Relaxed structures from a DFT study of Ru substituting for Mo at the (112)[1-10] symmetric tilt grain boundary in C11b MoSi2

They can include metastable forms and reference structures, such as a clean host or a free molecule. Learned potentials proposed many of the starting structures, and made any amorphous part.

A bicrystal and its third vector (Mo55RuSi112), relaxed in r2SCAN:
168
Lattice="9.056 0 0 4.528 9.0347 0.0026 -0.0001 0.0083 28.1966" pbc="T T T"
Mo 1.132 0.516 0.001
Mo 5.66 0.516 0.002
Mo 5.66 5.034 0.002
Mo 10.188 5.034 0.002
Si 3.396 4.016 1.128
Si 7.924 4.016 1.128
Si 7.924 8.533 1.128
Si 12.452 8.533 1.128
Si 5.66 2.736 1.341
Si 10.188 2.736 1.34
Si 5.66 7.253 1.342
Si 10.188 7.253 1.342
Mo 3.396 1.693 2.204
Mo 7.924 1.693 2.204
Mo 3.396 6.21 2.204
Mo 7.924 6.21 2.204
Si 1.132 0.561 2.742
Si 5.66 0.561 2.743
Si 5.66 5.078 2.743
Si 10.188 5.079 2.743
Si 3.396 3.958 3.555
Si 7.924 3.958 3.555
Si 7.924 8.474 3.555
Si 12.452 8.475 3.555
Mo 5.66 2.824 4.096
Mo 10.188 2.824 4.096
Mo 5.66 7.341 4.095
Mo 10.188 7.342 4.095
Si 3.397 1.705 4.741
Si 7.923 1.705 4.741
Si 3.396 6.223 4.742
Si 7.925 6.223 4.741
Si 1.132 0.552 5.408
Si 5.66 0.555 5.41
Si 5.66 5.072 5.409
Si 10.188 5.072 5.408
Mo 3.396 3.96 6.094
Mo 7.925 3.96 6.094
Mo 7.926 8.477 6.095
Mo 12.45 8.477 6.095
Si 5.66 2.841 6.701
Si 10.188 2.84 6.691
Si 5.66 7.357 6.699
Si 10.188 7.359 6.7
Si 3.397 1.691 7.393
Si 7.923 1.691 7.393
Si 3.398 6.207 7.393
Si 7.923 6.207 7.393
Mo 1.132 0.574 8.018
Mo 5.66 0.576 8.026
Mo 5.66 5.09 8.02
Mo 10.188 5.087 8.028
Si 3.396 3.978 8.689
Si 7.924 3.978 8.689
Si 7.924 8.493 8.686
Si 12.452 8.493 8.686
Si 10.188 2.813 9.317
Si 5.66 2.826 9.358
Si 5.66 7.335 9.354
Si 10.188 7.352 9.353
Mo 3.374 1.719 10.029
Mo 7.946 1.719 10.029
Mo 3.391 6.219 10.017
Mo 7.929 6.219 10.017
Si 1.132 0.547 10.529
Si 5.66 0.575 10.55
Si 5.66 5.095 10.548
Si 10.188 5.108 10.53
Si 3.397 3.972 11.356
Si 7.923 3.972 11.356
Si 7.923 8.488 11.36
Si 12.453 8.489 11.36
Ru 10.188 2.819 11.832
Mo 5.66 2.839 11.9
Mo 10.188 7.338 11.89
Mo 5.66 7.375 11.902
Si 3.421 1.793 12.755
Si 7.899 1.793 12.755
Si 3.389 6.308 12.763
Si 7.93 6.308 12.763
Si 1.132 0.545 12.966
Si 5.66 0.503 12.978
Si 5.659 5.046 12.975
Si 10.188 4.979 12.952
Mo 3.409 4.028 14.083
Mo 7.909 4.027 14.083
Mo 7.915 8.548 14.082
Mo 12.461 8.548 14.082
Si 1.131 0.532 15.226
Si 5.659 0.534 15.232
Si 5.658 5.039 15.235
Si 10.188 5.047 15.219
Si 3.396 6.323 15.44
Si 7.921 6.323 15.44
Si 3.395 1.807 15.45
Si 7.923 1.806 15.45
Mo 5.659 2.842 16.305
Mo 10.187 2.848 16.296
Mo 5.659 7.368 16.29
Mo 10.187 7.368 16.288
Si 3.396 3.978 16.847
Si 7.922 3.978 16.847
Si 7.924 8.497 16.844
Si 12.45 8.497 16.844
Si 1.131 0.582 17.653
Si 5.659 0.582 17.656
Si 5.659 5.099 17.655
Si 10.187 5.099 17.653
Mo 3.395 1.718 18.183
Mo 7.923 1.718 18.183
Mo 3.395 6.236 18.179
Mo 7.923 6.236 18.179
Si 5.659 2.836 18.845
Si 10.187 2.835 18.841
Si 5.659 7.354 18.839
Si 10.187 7.353 18.837
Si 3.395 3.987 19.511
Si 7.923 3.987 19.511
Si 7.923 8.504 19.509
Si 12.451 8.504 19.509
Mo 1.131 0.583 20.182
Mo 5.659 0.583 20.183
Mo 5.659 5.101 20.182
Mo 10.187 5.101 20.181
Si 3.395 1.702 20.801
Si 7.923 1.702 20.801
Si 3.395 6.22 20.8
Si 7.923 6.22 20.8
Si 5.659 2.852 21.496
Si 10.187 2.852 21.494
Si 5.659 7.37 21.494
Si 10.187 7.369 21.494
Mo 3.395 3.972 22.107
Mo 7.923 3.972 22.107
Mo 7.923 8.489 22.107
Mo 12.451 8.489 22.107
Si 1.131 0.568 22.785
Si 5.659 0.568 22.786
Si 5.659 5.085 22.786
Si 10.187 5.085 22.785
Si 3.395 1.719 23.454
Si 7.923 1.719 23.454
Si 3.395 6.236 23.454
Si 7.923 6.236 23.454
Mo 5.659 2.837 24.106
Mo 10.187 2.837 24.106
Mo 5.659 7.355 24.105
Mo 10.187 7.355 24.105
Si 3.395 3.972 24.64
Si 7.923 3.972 24.64
Si 7.923 8.489 24.64
Si 12.451 8.489 24.64
Si 1.131 0.576 25.451
Si 5.659 0.576 25.452
Si 5.659 5.093 25.452
Si 10.187 5.093 25.451
Mo 3.395 1.708 25.995
Mo 7.923 1.708 25.995
Mo 3.395 6.226 25.996
Mo 7.923 6.226 25.995
Si 5.659 2.751 26.853
Si 10.187 2.751 26.853
Si 5.659 7.269 26.853
Si 10.187 7.269 26.853
Si 3.395 4.03 27.066
Si 7.923 4.03 27.066
Si 7.923 8.548 27.067
Si 12.451 8.548 27.067
